Formula  Symmetry  Method  Remark  Computed band gap [eV]
rhombohedral ordered Na₀.₅Li₀.₅HgCl₃  R3̄  DFT-HSE06  -  4.0
monoclinic K₂PbZrTe₄  P2/m  DFT-HSE06  -  0.7
monoclinic BaNb₂N₄  Cc  DFT-HSE06  -  3.2
orthorhombic PrSiP₃  Pna2₁  DFT-HSE06  4f levels left out  0.9
monoclinic BaTeSe  C2  r2SCAN+rVV10  -  0.7
monoclinic InAl₂N₃  Cc  DFT-HSE06  -  3.2
monoclinic C₁₆H₂₀N₂O  C2  r2SCAN+rVV10  -  3.7
monoclinic Tl₂AgU₂Te₆  C2/m  r2SCAN+rVV10  -  0.3
tetragonal IrPtGa₄  I4₁/amd  DFT-r2SCAN  -  0.0
monoclinic Na₂TmYTe₄  P2/m  DFT-HSE06  4f levels left out  1.8
CaRuB  P-6m2  DFT-r2SCAN  -  0.0
Cs2Ce2PaS6  C2/m  DFT-HSE06  -  1.9